First-principles data

WAs2 in C2/m, Au_{W}, 1 of 12 replaced / HSE06 / DOS within ~0.4 eV of EF 0.325 states/eV per atom
Hf4Co7Ge6 in Im-3m, Nb_{Co} (6-fold site), 1 of 14 replaced / r2SCAN+rVV10 / DOS within ~0.4 eV of EF 0.473 states/eV per atom
Yb3Cu4Si4 in C2/m, neutral Yb vacancy (12-fold site), 33-atom cell / SG4 / DOS within ~0.4 eV of EF 0.501 states/eV per atom
MnNb2S4Se2 in P3m1 / rVV10 (remark: not the ground state) / DOS within ~0.4 eV of EF 0.639 states/eV per atom / spin polarisation in the vicinity of the Fermi level -11.41 % / largest atomic spin magnetic moment 2.710 μB
LaCo4B in P6/mmm, Sr_{La} (20-fold site), 1 of 6 replaced / r2SCAN+rVV10 / DOS within ~0.4 eV of EF 0.808 states/eV per atom / spin polarisation in the vicinity of the Fermi level -54.69 % / cell spin magnetic moment 25.54 μB / largest atomic spin magnetic moment 1.957 μB
PdNi4In in F-43m, Ga_{In}, 1 of 4 replaced / HISS / DOS within ~0.4 eV of EF 0.523 states/eV per atom
ZrTi3N4 in Pmmm / vdW-DF2 / DOS within ~0.4 eV of EF 0.437 states/eV per atom
NbW3Mo2 in P4/mmm, Mn_{W} (next to 8 W), 1 of 12 replaced / SOGGA / DOS within ~0.4 eV of EF 0.567 states/eV per atom / spin polarisation in the vicinity of the Fermi level 11.14 % / cell spin magnetic moment 1.184 μB / largest atomic spin magnetic moment 1.527 μB
In3BiTe4 in I4/mmm, Bi_{In}⁰ (site 2 of 2), periodic cell with 32 atoms / LDA / DOS within ~0.4 eV of EF 0.466 states/eV per atom
FeCoGaSi in F-43m, neutral Ga-on-Fe antisite, 32-atom cell / r2SCAN+rVV10 (remark: doubtful) / DOS within ~0.4 eV of EF 0.398 states/eV per atom / spin polarisation in the vicinity of the Fermi level 41.90 % / cell spin magnetic moment 5.466 μB / largest atomic spin magnetic moment 1.333 μB
Ba3MgO in Pm-3m, S_{O}, 1 of 8 replaced / r²SCAN / DOS within ~0.4 eV of EF 0.895 states/eV per atom
Ti2ZnN MAX phase, Pd_{Zn}, 1 of 8 replaced / r2SCAN+rVV10 / DOS within ~0.4 eV of EF 0.526 states/eV per atom
CsCl-type CoFe, W_{Co}, 1 of 16 replaced / optPBE-vdW / DOS within ~0.4 eV of EF 1.016 states/eV per atom / spin polarisation in the vicinity of the Fermi level -57.73 % / cell spin magnetic moment 65.62 μB / largest atomic spin magnetic moment 2.634 μB
PtCu6 in R-3 / HSE06 / DOS within ~0.4 eV of EF 0.239 states/eV per atom
Nb2PdSi2 in P4/mbm / rev-vdW-DF2 / DOS within ~0.4 eV of EF 0.566 states/eV per atom
Sr3HfAl2O9 in P-3m1 / WC / DOS within ~0.4 eV of EF 0.556 states/eV per atom
WIrCo2 in Ama2, Ru_{Co} (next to 6 Co, 2 Ir and 4 W), 1 of 16 replaced / HSE06 / DOS within ~0.4 eV of EF 0.345 states/eV per atom / spin polarisation in the vicinity of the Fermi level 20.75 % / cell spin magnetic moment 17.09 μB / largest atomic spin magnetic moment 1.747 μB
V2Fe4Ni3Pt3 in I4/mmm / optPBE-vdW / DOS within ~0.4 eV of EF 0.868 states/eV per atom / spin polarisation in the vicinity of the Fermi level -9.16 % / largest atomic spin magnetic moment 2.606 μB
Ta2NbWRu2 in Cmmm, V_{Ta}⁰, periodic cell with 24 atoms / r²SCAN / DOS within ~0.4 eV of EF 0.429 states/eV per atom
Y4Ag3Ga in R-3m, neutral Ag vacancy (site 1 of 2), 32-atom cell / LDA / DOS within ~0.4 eV of EF 0.936 states/eV per atom
Mg2LaAg in F-43m, Au_{Mg} (next to 4 Ag and 4 Mg), 1 of 16 replaced / HISS / DOS within ~0.4 eV of EF 0.495 states/eV per atom
TaSn2S3Se3 in P3m1, As_{Se} (site 1 of 3), 1 of 12 replaced / r2SCAN+D3(BJ) / DOS within ~0.4 eV of EF 0.275 states/eV per atom
In3AsSb2 in P1, neutral Sb-on-In antisite (next to 3 As, 2 In and 1 Sb), 36-atom cell / HSE06 / DOS within ~0.4 eV of EF 0.357 states/eV per atom
Ti2NbC2N in I4mm / HISS / DOS within ~0.4 eV of EF 0.251 states/eV per atom
YRhGe in Pnma / HSE06 / DOS within ~0.4 eV of EF 0.356 states/eV per atom
alpha-SnO, Mn_{Sn}, 1 of 16 replaced / rVV10 / DOS within ~0.4 eV of EF 0.051 states/eV per atom / spin polarisation in the vicinity of the Fermi level 48.43 % / cell spin magnetic moment 4.996 μB / largest atomic spin magnetic moment 4.029 μB
Mg3Ga in P-6m2 / HSE06 (remark: doubtful) / DOS within ~0.4 eV of EF 0.357 states/eV per atom
Ti2In in P6_3/mmc, C_{i}⁰, periodic cell with 36 atoms / BEEF-vdW / DOS within ~0.4 eV of EF 1.221 states/eV per atom
Cu4CrSe4 in I-42m, V_{Cr}⁰, periodic cell with 36 atoms / PBEsol / DOS within ~0.4 eV of EF 0.496 states/eV per atom / spin polarisation in the vicinity of the Fermi level 48.24 % / cell spin magnetic moment 3.867 μB / largest atomic spin magnetic moment 1.904 μB
Ta2W9Mo in I4/mmm, V_{Ta}⁰, periodic cell with 24 atoms / LDA / DOS within ~0.4 eV of EF 0.569 states/eV per atom
Ta2W2SSe7 in P3m1, V_{Ta}⁰ (site 2 of 2), periodic cell with 48 atoms / rVV10 / DOS within ~0.4 eV of EF 0.343 states/eV per atom
Sc4Ru2GaSn in R-3m, Pb substituting for Sn, 1 in 4 / r2SCAN+SOC / DOS within ~0.4 eV of EF 0.486 states/eV per atom